Computed values

## Sr2Ag2AsPb(11-20) surface in P-6m2, film thickness 9.4 Å
DFT-PBE results
D(E) averaged from about 0.2 eV below to about 0.2 eV above EF: 0.677 states/eV per atom